Crystal & Symmetry & System & Method & Result \\
\hline
Mn3CoSi4 & R3 & (3-1-21) surface & r2SCAN & surface energy 1.8 J/m² \\
Y6CrO12 & R-3 & - & r2SCAN & density 5.17 g/cm³; cohesive energy 6.65 eV/atom \\